First-principles data

monoclinic PdPtGeSi [Pm, monoclinic] was studied in BLYP, where its DOS at the Fermi level equals 0.269 states/eV per atom.
zincblende SnGe was studied in DFT (PBEsol), where its DOS at the Fermi level equals 0.035 states/eV per atom.